Computed values

silicon (space group Fd-3m), substitutional Ru on the Si site at the 90° Shockley partial dislocation, Burgers vector 1/6⟨112⟩, line along ⟨110⟩, glide plane (111), core structure: glide set, with the double-period reconstruction, one defect per 15.4 Å of line by r2SCAN → distance from Ru to its nearest atom (at the core, charge -1) 2.25 Å, Löwdin charge of Ru (at the core, charge -1) 0.15 e, Hirshfeld moment of Ru (at the core, charge -1) 0.44 μB, distance of its best site from the core's centre (charge -1) 0.1 Å, excess Voronoi volume of its best site in the clean core (charge -1) 2.3 %